First-principles data

Q: What does DFT-r2SCAN give for O migration by the interstitial mechanism in TiAl (P4/mmm) (at the highest saddle for diffusion in three dimensions, O next to 2 Al and 2 Ti) (remark: run without spin, though r2SCAN would give the crystal moments; rough, from a coarse k-mesh)?
A: The trace of the relaxation volume tensor is 9.9 Å³.

Task: estimate the DFT-HSE06 result for Au on Ga's site in wurtzite GaN (P63mc) (in its lowest form at each charge) (remark: not checked against measurements).
Answer: defect relaxation volume in charge state +1 at EF = E_VBM 7.9 Å³, ΔV_rel (q = +1, EF = EC) 14.0 Å³, ∂E^f/∂ε_biax, (001) plane, tensile ε > 0, q = +1, EF = VBM -165 meV/% and strain sensitivity of the charged-state formation energy at the VBM, q = +1, uniaxial tensile stress along [100], signed per unit tensile strain -56 meV/%